DFT results

PBEsol+D3(BJ) predicts that GaAlLu2Zn2Se2Te6 (P1, No. 1) (remark: doubtful: it includes the strain energy of another functional's geometry) has an energy of mixing from ZnLuAlSeTe3 and ZnLuGaSeTe3 in the P1 structure of -0.078 meV/atom.